Simulation summary

Q: What does GGA-PBE give for 3C-SiC (F4̄3m) (remark: doubtful: it includes the strain energy of another functional's geometry)?
A: The structural energy difference relative to the P63mc form is 0.52 meV/atom.